Simulation summary

| Crystal | Symmetry | Theory | Maximum long-time d-shell magnetic moment in the paramagnetic phase [Bohr magnetons] | Largest equal-time local magnetic moment of any d shell [Bohr magnetons] | Quasiparticle mass enhancement 1/Z |
|---|---|---|---|---|---|
| InTi₄C₂O | P6̄m2, no. 187 | PBEsol+DMFT | 0.091 | 1.564 | 1.154 |